First-principles data

With r2SCAN+rVV10, we obtain for TlGdSeS (space group R3m, #160) a m*_DOS (electrons) of 3.1 m_0, a conduction-band effective DOS at 300 K of 1.4e+20 per cm³, an energy separation to the next conduction band of the same spin of 0.08 eV, a m_h* of 0.36 m_0, a hole DOS effective mass of 0.40 m_0 and an effective DOS N_v (T = 300 K) of 6.3e+18 per cm³.

Calculations on C3H8N10O (space group P-1, #2) with r2SCAN+rVV10 yield a m*_DOS (electrons) of 7.5 m_0, a conduction-band effective DOS at 300 K of 5.1e+20 per cm³, an energy offset of the second conduction band from the first of 0.12 eV, a m_h* of 5.0 m_0, a hole DOS effective mass of 6.1 m_0 and an effective DOS N_v (T = 300 K) of 3.8e+20 per cm³.

Calculations on C13H15NO (space group P-1) with r2SCAN+rVV10 yield a m*_DOS (electrons) of 3.1 m_0, a conduction-band effective DOS at 300 K of 1.4e+20 per cm³, an energy offset of the second conduction band from the first of 0.16 eV, a m_h* of 8.8 m_0, a hole DOS effective mass of 10 m_0 and an effective DOS N_v (T = 300 K) of 8.1e+20 per cm³.

With r2SCAN+rVV10, we obtain for LiSeH·H2O (space group C2/m, #12) a m*_DOS (electrons) of 0.41 m_0, a conduction-band effective DOS at 300 K of 6.7e+18 per cm³, an energy offset of the second conduction band from the first of 0.59 eV, a m_h* of 1.5 m_0, a hole DOS effective mass of 2.0 m_0 and an effective DOS N_v (T = 300 K) of 6.8e+19 per cm³.

With r²SCAN, we obtain for MgTa2O6 (space group Pmn2_1, #31) a m*_DOS (electrons) of 0.98 m_0, a conduction-band effective DOS at 300 K of 2.4e+19 per cm³, an energy offset of the second conduction band from the first of 0.22 eV, a m_h* of 4.1 m_0, a hole DOS effective mass of 5.4 m_0 and an effective DOS N_v (T = 300 K) of 3.1e+20 per cm³.

With r²SCAN, we obtain for NdAgP4O12 (space group P2_1/c, #14) a m*_DOS (electrons) of 0.62 m_0, a conduction-band effective DOS at 300 K of 1.2e+19 per cm³, an energy offset of the second conduction band from the first of 0.46 eV, a hole DOS effective mass of 22 m_0, an effective DOS N_v (T = 300 K) of 2.6e+21 per cm³ and an energy spacing of the two uppermost valence bands of 0.00 eV.

With r2SCAN+rVV10, we obtain for C5H16NO5P (space group P-1, #2) a m*_DOS (electrons) of 0.91 m_0, a conduction-band effective DOS at 300 K of 2.2e+19 per cm³, an energy offset of the second conduction band from the first of 0.48 eV, a m_h* of 22 m_0, a hole DOS effective mass of 16 m_0 and an effective DOS N_v (T = 300 K) of 1.6e+21 per cm³.

Calculations on ZrRuIrAl (space group F-43m, #216) with r²SCAN yield a m*_DOS (electrons) of 2.2 m_0, a conduction-band effective DOS at 300 K of 8.3e+19 per cm³, an energy offset of the second conduction band from the first of 0.00 eV, a m_h* of 0.17 m_0, a hole DOS effective mass of 0.49 m_0 and an effective DOS N_v (T = 300 K) of 8.7e+18 per cm³.

Calculations on BaTa2O3(AsO4)2 (space group R-3m, #166) with r²SCAN yield a m*_DOS (electrons) of 1.7 m_0, a conduction-band effective DOS at 300 K of 5.3e+19 per cm³, an energy offset of the second conduction band from the first of 0.32 eV, a m_h* of 3.5 m_0, a hole DOS effective mass of 9.7 m_0 and an effective DOS N_v (T = 300 K) of 7.5e+20 per cm³.

With r²SCAN, we obtain for SrInTaO5 (space group C2/c) a m*_DOS (electrons) of 0.48 m_0, a conduction-band effective DOS at 300 K of 8.3e+18 per cm³, an energy offset of the second conduction band from the first of 0.90 eV, a m_h* of 2.9 m_0, a hole DOS effective mass of 5.1 m_0 and an effective DOS N_v (T = 300 K) of 2.9e+20 per cm³.

Calculations on PoO(SeO3) (space group Ima2, #46) with r²SCAN yield a m*_DOS (electrons) of 1.4 m_0, a conduction-band effective DOS at 300 K of 4.1e+19 per cm³, an energy offset of the second conduction band from the first of 0.23 eV, a m_h* of 1.9 m_0, a hole DOS effective mass of 5.4 m_0 and an effective DOS N_v (T = 300 K) of 3.2e+20 per cm³.

Calculations on AgAl11O17 (space group Ama2, #40) with r²SCAN yield a m*_DOS (electrons) of 0.71 m_0, a conduction-band effective DOS at 300 K of 1.5e+19 per cm³, an energy offset of the second conduction band from the first of 0.00 eV, a m_h* of 41 m_0, a hole DOS effective mass of 20 m_0 and an effective DOS N_v (T = 300 K) of 2.2e+21 per cm³.

Calculations on Mg4Sb2O9 (space group P-1, #2) with r²SCAN yield a m*_DOS (electrons) of 0.43 m_0, a conduction-band effective DOS at 300 K of 7.1e+18 per cm³, an energy offset of the second conduction band from the first of 1.41 eV, a m_h* of 13 m_0, a hole DOS effective mass of 12 m_0 and an effective DOS N_v (T = 300 K) of 1e+21 per cm³.

With r2SCAN+rVV10, we obtain for KNdGeS4 (space group P2_1, #4) a m*_DOS (electrons) of 2.3 m_0, a conduction-band effective DOS at 300 K of 8.9e+19 per cm³, an energy offset of the second conduction band from the first of 0.37 eV, a m_h* of 0.87 m_0, a hole DOS effective mass of 2.2 m_0 and an effective DOS N_v (T = 300 K) of 8.1e+19 per cm³.

With r²SCAN, we obtain for Np(SO4)2 (space group C2/m, #12) a m*_DOS (electrons) of 16 m_0, a conduction-band effective DOS at 300 K of 1.6e+21 per cm³, an energy separation to the next conduction band of the same spin of 0.22 eV, an energy of the opposite-spin conduction band minimum above the CBM of 1.04 eV, a m_h* of 5.4 m_0 and a hole DOS effective mass of 9.3 m_0.

With r2SCAN+U, we obtain for Co2Si(P2O7)2 (space group C2/c, #15) a m*_DOS (electrons) of 31 m_0, a conduction-band effective DOS at 300 K of 4.4e+21 per cm³, an energy separation to the next conduction band of the same spin of 0.01 eV, a m_h* of 10 m_0, a hole DOS effective mass of 9.4 m_0 and an effective DOS N_v (T = 300 K) of 7.3e+20 per cm³.

With r2SCAN+rVV10, we obtain for RbCaBiCl6 (space group P-31c, #163) a m*_DOS (electrons) of 4.4 m_0, a conduction-band effective DOS at 300 K of 2.3e+20 per cm³, an energy offset of the second conduction band from the first of 0.00 eV, a m_h* of 18 m_0, a hole DOS effective mass of 19 m_0 and an effective DOS N_v (T = 300 K) of 2.1e+21 per cm³.

Calculations on Ba3Bi2 (space group R-3c) with r2SCAN+rVV10 yield a m*_DOS (electrons) of 0.20 m_0, a conduction-band effective DOS at 300 K of 2.3e+18 per cm³, an energy offset of the second conduction band from the first of 0.94 eV, a m_h* of 1.5 m_0, a hole DOS effective mass of 5.4 m_0 and an effective DOS N_v (T = 300 K) of 3.2e+20 per cm³.

Calculations on K2AlF5·H2O (space group Cmcm) with r²SCAN yield a m*_DOS (electrons) of 0.55 m_0, a conduction-band effective DOS at 300 K of 1e+19 per cm³, an energy offset of the second conduction band from the first of 2.43 eV, a m_h* of 21 m_0, a hole DOS effective mass of 12 m_0 and an effective DOS N_v (T = 300 K) of 1e+21 per cm³.

Calculations on whewellite (CaC2O4·H2O) with r2SCAN+rVV10 yield a m*_DOS (electrons) of 6.1 m_0, a conduction-band effective DOS at 300 K of 3.8e+20 per cm³, an energy offset of the second conduction band from the first of 0.00 eV, a m_h* of 5.9 m_0, a hole DOS effective mass of 8.5 m_0 and an effective DOS N_v (T = 300 K) of 6.2e+20 per cm³.

With r²SCAN, we obtain for Rb2Li2GeO4 (space group P-1) a m*_DOS (electrons) of 0.44 m_0, a conduction-band effective DOS at 300 K of 7.3e+18 per cm³, an energy offset of the second conduction band from the first of 1.85 eV, a m_h* of 5.6 m_0, a hole DOS effective mass of 8.2 m_0 and an effective DOS N_v (T = 300 K) of 5.9e+20 per cm³.

With r2SCAN+U+rVV10, we obtain for TlGeVBr6 (space group P312, #149) a m*_DOS (electrons) of 3.2 m_0, a conduction-band effective DOS at 300 K of 1.5e+20 per cm³, an energy separation to the next conduction band of the same spin of 1.36 eV, an energy of the opposite-spin conduction band minimum above the CBM of 1.60 eV, a m_h* of 2.4 m_0 and a hole DOS effective mass of 2.5 m_0.

With r2SCAN+rVV10, we obtain for LiPaSnS4 (space group Imma, #74) a m*_DOS (electrons) of 8.1 m_0, a conduction-band effective DOS at 300 K of 5.7e+20 per cm³, an energy offset of the second conduction band from the first of 0.08 eV, a m_h* of 0.95 m_0, a hole DOS effective mass of 4.0 m_0 and an effective DOS N_v (T = 300 K) of 2e+20 per cm³.

Calculations on BeIn2Se4 (space group I-4, #82) with r2SCAN+rVV10 yield a m*_DOS (electrons) of 0.19 m_0, a conduction-band effective DOS at 300 K of 2.1e+18 per cm³, an energy offset of the second conduction band from the first of 0.96 eV, a m_h* of 0.66 m_0, a hole DOS effective mass of 1.8 m_0 and an effective DOS N_v (T = 300 K) of 6.2e+19 per cm³.